Computed values

O(2×1)/Mo(110) with threefold-hollow adsorption at θ_O = 0.5, surface Mo atom (bonded to 2 O and 10 Mo, and to O of the adsorbate; 1.1 Å below the adsorbate-free surface's top heavy atom) beside reacted SiMe3(OMe) (split into C3H9Si (on O) and CH3O (on Mo)), 0.89 nm⁻² coverage by r2SCAN+rVV10 (remark: other products may be lower) → shortest bond length Mo-O 2.03 Å, longest bond length Mo-O 2.25 Å, shortest bond length Mo-Mo 2.68 Å, longest bond length Mo-Mo 3.18 Å, bond length Mo-O (to the adsorbate) 2.22 Å